Q: What does GAM give for orthorhombic Pb6Te3SeS2 (space group Pmmm, No. 47) (remark: doubtful)?
A: The average electron effective mass is 0.19 m₀.